Calculations on the Br + Zr system (two neutral atoms in free space) (lowest electronic state found, spin-unrestricted) with scalar-relativistic r2SCAN (remark: spin-contaminated, so the true ground state's may differ) yield a net number of unpaired spins (1.5 Å apart) of 1, a net number of unpaired spins (1.6 Å apart) of 1, a net number of unpaired spins (1.8 Å apart) of 1, a net number of unpaired spins (2 Å apart) of 1 and a net number of unpaired spins (2.2 Å apart) of 1.

Calculations on substitutional Rh on the Zn site (Rh(Zn)) in OZn with r2SCAN with HSE06 band edges (remark: a charge may not be stable) yield a highest stable charge of 3 e.

Calculations on a 5-atom rhodium cluster on the bare (110) surface of rutile TiO2 (unreacted with the surface) with GGA-PBEsol (remark: the same calculation in r2SCAN+rVV10 missed its lab check; depends on the slab's thickness) yield an energy of the heaped or upright form less the flat-lying form of -0.97 eV.

With r²SCAN, we obtain for a free-standing 0.44 nm diameter [0001] nanowire of TaN (P-6m2) (4 atoms per repeat, as Ta2N2) (remark: magnetic here, unlike the bulk, perhaps spuriously) a density of states at the Fermi level of 0.345 states/(eV atom).

With RPBE + transition-state theory with a kT/h prefactor, we obtain for V_O near the interfaces of SiO2 on the two polar faces of 4H-SiC (3.5 Å into the amorphous SiO2 from interface 1, the Si face, (0001), of 4H-SiC against SiO2, total charge 0, reaction: Si-Si + H2 → Si-H + H-Si) (remark: one path at one site in one model; not checked against measurements) a log10 of the zero-point-corrected forward rate per second (at 125 °C) of -10.1, a log10 of the zero-point-corrected forward rate per second (at 400 °C) of -0.4, a log10 of the zero-point-corrected reverse rate per second (at 125 °C) of -19.5 and a log10 of the zero-point-corrected reverse rate per second (at 400 °C) of -6.0.

With r2SCAN-D4//ωB97X-D3(BJ), we obtain for the reactant complex of the gas-phase abstraction Ru(PhEt)(chd) + CH3 → Ru(cyclo[CH2CHCHCHCHCH])(PhEt) + CH4 (doublet; PhEt: ethylbenzene, chd: 1,3-cyclohexadiene) (remark: not checked against measurements) an enthalpy at 298 K relative to the separated reactants of -3.3 kJ/mol.

With r2SCAN+rVV10//rev-vdW-DF2, we obtain for HCN* dissociation to CN* + H* at the (0001) surface of ruthenium (remark: not checked against measurements) a reaction energy (each species adsorbed separately) of -0.20 eV.

With GGA-PBEsol, we obtain for anatase TiO2 co-doped with 1 Sr on Ti and 2 F on O sites per 8 formula units (lowest arrangement found, stress-free, space group P-42m, the ideal anatase cell's axes a ≤ b) (remark: the same calculation in r2SCAN+rVV10 missed its lab check) a soft-mode frequency along a of 185 cm-1, a soft-mode frequency along b of 185 cm-1, a soft-mode frequency along c of 250 cm-1, a soft-mode share of the ionic permittivity along a of 0.27, a soft-mode share of the ionic permittivity along b of 0.27 and a soft-mode share of the ionic permittivity along c of 0.20.